When Heusler ScPd<sub>2</sub>In is calculated with optB88-vdW, the volume is 17.8 Å^3/atom.
We ran PET-OMat-S (machine-learned potential) on Sr<sub>2</sub>CoAuP (space group P4/mmm) and found that its shear modulus (VRH average) is 14.17 GPa, its aggregate Young's modulus Y (VRH) is 38.33 GPa, its elastic stiffness constant C<sub>11</sub> is 95.38 GPa, its elastic stiffness constant C<sub>12</sub> is 12.65 GPa, its elastic stiffness constant C<sub>13</sub> is 5.32 GPa and its elastic stiffness constant C<sub>33</sub> is 161.0 GPa.
When Sc6InN7 (space group Immm) is calculated with r2SCAN (remark: without LO-TO splitting), the highest phonon wavenumber at q = 0 (without LO–TO splitting) is 657 1/cm.
When AuSnSb (space group P3m1) is calculated with PBEsol, the a-axis length is 4.111 Å, the c lattice constant is 4.996 Å, the D<sub>calc</sub> is 9.933 g/cm3 and the average nearest-neighbor distance is 2.772 Å.